- Y2Sn3Si (C2221): r²SCAN (remark: doubtful: it includes the strain energy of another functional's geometry) excess enthalpy over a mechanical mixture of I41/amd YSi2 and I41/amd YSn2 66.03 meV/atom